DFT results

Crystal; Space group; Method; Electronic permittivity; Lowest optical vibration at Γ [cm⁻¹]; Highest vibration at Γ, with the longitudinal shift [cm⁻¹]; Mean frequency of the polar vibrations [cm⁻¹]
Cl5 Cs1 Li3 Na1; Pm, no. 6; DFT (r2SCAN); 2.42; 45; 422; 85